DFT results

Within OFR2, the (001) face of Co4 Ge4 Sn2 Y1 (I4̄2m) (thickness t = 8.3 Å) is found to have a computed electronic band gap of 0.00 eV.

Sr4Ca4SiGe3 (I4mm) was studied in r2SCAN, where its computed electronic band gap equals 0.65 eV.

Within HSEsol, the (101̄0) face of Al1 Cu1 Zr1 (P6̄2m) (thickness t = 17.0 Å) is found to have a computed electronic band gap of 0.00 eV.

Pd2P (Fm-3m) was studied in BEEF-vdW, where its computed electronic band gap equals 0.00 eV.